Calculated properties

α-quartz silicon dioxide, F_i defect, most stable geometry for each charge state by DFT-r2SCAN (remark: not checked against measurements) => Ω_rel at q = 0 22.4 Å3
gas-phase complex formed between HfI4 and cyclic OSiH2OSiH2OSiH2 before they react to yield Hf(OSiH2OSiH2OSiH2I)I3, singlet; second reactant: a molecular model of a siloxane ring of three Si; surface modeled: silica by r²SCAN-D4//ωB97X-D3(BJ) (remark: not checked against measurements) => enthalpy relative to the separated reactants at 298 K -17.9 kJ/mol
Al [Fm-3m], step along [011] on the (100) surface, unreconstructed, one layer high, from the vicinal (3 -1 1) surface with terraces 4.3 Å wide by LDA on rescaled PBEsol geometries (remark: the same calculation in r2SCAN+rVV10 missed its lab check; not converged with the slab's thickness or the k-mesh) => formation energy per step-edge period 129 meV, step line energy 45.7 meV/Å
bilayer of MoSSe (Se-Mo-S from the bottom) on MoSe2 in AbA AcA stacking, sites labeled bottom to top, uppercase for anions and lowercase for cations, strained to the same lattice parameter by HSE06-D3(BJ) on r²SCAN+rVV10 geometries (remark: not checked against measurements) => electrostatic potential offset between vacuum plateaus (top minus bottom) -769.1 mV
amorphous In-Ga-Zn oxide (In:Ga:Zn = 2:2:1), O atom (bonded to 1 In, 1 Ga and 1 Zn; 2.74 Å from the defect) at interstitial H (charge +1; as a hydroxyl; nearest metals Ga at 2.3 Å, Ga at 2.5 Å, Zn at 2.6 Å, In at 2.7 Å and Zn at 3.2 Å) by LAK on r²SCAN geometries (remark: such values missed their lab check; a learned potential made the glass) => ¹⁷O quadrupole coupling C_Q (eQV_zz/h) 5.15 MHz
monoclinic HfO2 [P21/c], Nb on Hf's site next to a vacancy of O, on the O site with 3 Hf neighbours at a mean 2.08 Å, net spin 1 μB at charge +2 and 0 μB at charge +1 by DFT-r2SCAN => ΔQ in the one-dimensional configuration coordinate diagram (+2/+1) 3.17 amu^½ Å, peak atomic displacement for the +2/+1 charge-state pair 0.15 Å
the gas-phase dissociative electron attachment e⁻ + SiF2BrI → SiF2Br + I⁻ by r²SCAN-D4//ωB97X-D3(BJ) (remark: not checked against measurements) => thermodynamic energy threshold E_thr at 0 K 0.14 eV
substitutional nitrogen impurity (N_O) in an amorphous oxide of In and Zn in the atomic ratio 2:1, at the oxygen site with four indium nearest neighbours at 2.10, 2.18, 2.26 and 2.26 Å prior to defect formation by DFT-r2SCAN (remark: a learned potential made the glass; not checked against measurements, and a related check on crystals missed; one site in one model) => O vacancy filling energy relative to ½N2 (q = 0 empty, q = -1 filled, E_F at the CBM, negative if exothermic) 1.16 eV, O vacancy filling energy relative to ½N2 (q = +2 empty, q = -1 filled, E_F at the CBM, negative if exothermic) 2.36 eV